DFT results

- K₇AsS₂ (0001) surface (space group P6₃/mmc, #194): HSE06, as a correction to r2SCAN+rVV10 HSE06 ionisation potential (IP) 2.03 eV, hybrid-functional (HSE06) electron affinity at the most stable facet 0.97 eV
- Cs₄Li₃MgSbTe₃ (0 0 1) surface (space group P4/nmm, #129): HSE06, as a correction to r2SCAN+rVV10 HSE06 ionisation potential (IP) 1.89 eV, hybrid-functional (HSE06) electron affinity at the most stable facet 0.47 eV
- TlYSe₂ (0001) surface (space group R3̄m, #166): HSE06, as a correction to r2SCAN+rVV10 HSE06 ionisation potential (IP) 3.75 eV, hybrid-functional (HSE06) electron affinity at the most stable facet 2.14 eV
- NaSr₅Ca₂MnMo₇O₃₂ (0 1 0) surface (space group P2, #3): HSE06, as a correction to r2SCAN+rVV10 HSE06 ionisation potential (IP) 8.06 eV, hybrid-functional (HSE06) electron affinity at the most stable facet 5.77 eV
- Mn(TeO₄)(TeO₃) (space group P3̄, #147), (0001) surface: HSE06, as a correction to r2SCAN+U+rVV10 HSE06 ionisation potential (IP) 5.77 eV, hybrid-functional (HSE06) electron affinity at the most stable facet 3.03 eV
- MnReAsO₇ (0001) surface (space group P3̄, #147): HSE06, as a correction to r2SCAN+U+rVV10 HSE06 ionisation potential (IP) 8.81 eV, hybrid-functional (HSE06) electron affinity at the most stable facet 5.49 eV
- BaTiN₂ (1 0 0) surface (space group P2₁/c, #14): HSE06, as a correction to r2SCAN+rVV10 HSE06 ionisation potential (IP) 2.23 eV, hybrid-functional (HSE06) electron affinity at the most stable facet -0.33 eV
- Li2Mo2O7 (space group P-1), (001) surface: HSE06, as a correction to r2SCAN+rVV10 HSE06 ionisation potential (IP) 9.06 eV, hybrid-functional (HSE06) electron affinity at the most stable facet 5.03 eV
- Cs₃Li₂MgPSeS (0 1 0) surface (space group Pmn2₁, #31): HSE06, as a correction to r2SCAN+rVV10 HSE06 ionisation potential (IP) 1.79 eV, hybrid-functional (HSE06) electron affinity at the most stable facet -0.65 eV
- Zn₉Se₈Cl₂ (0 0 1) surface (space group P4̄m2, #115), against: water: HSE06, as a correction to r2SCAN+rVV10 HSE06 ionisation potential (IP) 6.97 eV, E_vac − EC (HSE06) 4.32 eV
- BaGeN₂ (0 1 0) surface (space group Cmce, #64), atoms: as cut: HSE06, as a correction to r2SCAN+rVV10 HSE06 ionisation potential (IP) 2.17 eV, E_vac − EC (HSE06) -1.30 eV
- CsCaGaTe3 (space group Cmcm), (010) surface: HSE06, as a correction to r2SCAN+rVV10 (remark: about 1.6 eV more on a face of like energy) HSE06 ionisation potential (IP) 2.95 eV, hybrid-functional (HSE06) electron affinity at the most stable facet 1.54 eV
- Hg2(OH)F3·H2O (space group P21/m), (100) surface: HSE06, as a correction to r2SCAN+rVV10 (remark: from the mean of two faces 0.3 eV apart; about 0.5 eV more on a face of like energy; the crystal distorts in a learned potential) HSE06 ionisation potential (IP) 8.25 eV, hybrid-functional (HSE06) electron affinity at the most stable facet 4.88 eV
- CsCl-type caesium iodide (1 1 0) surface: HSE06, as a correction to r2SCAN+rVV10 HSE06 ionisation potential (IP) 5.81 eV, E_vac − EC (HSE06) 0.84 eV [experiment: CsI (Pm-3m): ionisation energy = 6.4 eV (photoemission threshold), electron affinity = 0.1 eV]
- Li₂HgBr₄ (1 0 0) surface (space group Fd3̄m, #227): HSE06, as a correction to r2SCAN+rVV10 HSE06 ionisation potential (IP) 7.96 eV, E_vac − EC (HSE06) 5.09 eV
- Rb₃Rh₂I₉ (101̄0) surface (space group P6₃/mmc, #194), against: TiO2: HSE06, as a correction to r2SCAN+rVV10 (remark: about 0.3 eV more on a face of like energy) HSE06 ionisation potential (IP) 5.71 eV, E_vac − EC (HSE06) 4.06 eV